Calculated properties

r²SCAN ΔSCF on r²SCAN+rVV10 geometries run on hydroxylated (1̄11) face of monoclinic-phase HfO₂ bearing 2.3 terminal and 2.3 bridging OH groups per square nanometer, N atom (in C6H18HfN3; bonded to 2 C and Hf, and to Hf of the surface; one of 2 alike) of the adsorbed product of the step O-H* + HfCp(NMe2)3 → O-Hf(NMe2)3* + CpH, coverage 0.76 per nm² (remark: not checked against measurements; the product may have lower forms) finished: N 1s core-level shift (CLS) vs. N bonded to 2 C and Hf in gas-phase CpHf(NMe2)3, averaged over 3 such atoms = 0.21 eV, initial-state N 1s chemical shift relative to N bonded to 2 C and Hf in gaseous HfCp(NMe2)3, averaged over 3 such sites = 1.19 eV, final-state contribution to the N 1s core-level shift vs. N bonded to 2 C and Hf in gas-phase HfCp(NMe2)3, averaged over 3 such atoms = -0.98 eV